sapphire (alumina), Re<sub>Al</sub> defect, charge -1, spin 1/2, about C1 symmetry, nucleus: Al with 6 O at 1.81 to 2.00 Å, 3.28 Å from the atom with the most spin by r2SCAN on HSE06 geometries (remark: the isotropic part lacks core polarization) -> isotropic component of the aluminum-27 hyperfine interaction 9.72 MHz, ²⁷Al anisotropic hyperfine constant b (A∥ = a + 2b) 0.77 MHz
wurtzite aluminum nitride, K<sub>Al</sub> defect, charge -1, spin 1/2, about Cs symmetry, nucleus: Al with 4 N at 1.87 to 1.91 Å, 1.91 Å from the atom with the most spin by PBEsol on HSE06 geometries (remark: the isotropic part lacks core polarization) -> isotropic component of the aluminum-27 hyperfine interaction -15.4 MHz, ²⁷Al anisotropic hyperfine constant b (A∥ = a + 2b) 0.66 MHz